Cs$_3$O$_6$Sb$_2$Y [P$\bar{3}$m1] by r²SCAN+rVV10 → crystal density 5.27 g/cm^3, energy relative to competing phases -23 meV/atom, cohesive energy 4.64 eV/atom
In2Se2S [Cc], gap: own, wavelength: 589, thickness: 500 by PBEsol with independent particles and PBEsol's gap, at long wavelengths → zero-frequency IPA refractive index n(0) 2.93, zero-frequency birefringence at the independent-particle level 0.016
LiBaVO4 [Cc] by r²SCAN, static, by perturbation theory → static Kurtz–Perry effective NLO coefficient d$_{KP}$ 3.33 pm/V, maximum co-polarised NLO coefficient d in the static limit 4.88 pm/V
AsB$_3$Se$_6$ [Pa$\bar{3}$], gap: HSE06, wavelength: 589, thickness: 500 by r2SCAN meta-GGA → calculated Kane energy E$_P$ of the lowest direct interband transition 0.00 eV
C$_4$Mo$_3$V [R3m] by r2SCAN meta-GGA → crystal density 8.00 g/cm^3, energy relative to competing phases 35 meV/atom, cohesive energy 6.74 eV/atom, Fermi-level density of states 0.29 per eV per atom
AgNa$_2$O$_4$Ta [P2/c] by r2SCAN meta-GGA → bulk modulus B 75 GPa
Be$_2$N$_4$Ti$_3$ [R$\bar{3}$m] by DFT (PBE) → formation enthalpy -1.35 eV/atom
RuTcTi$_2$ [P4/mmm] by r2SCAN meta-GGA → room-temperature resistivity 13.8 uOhm cm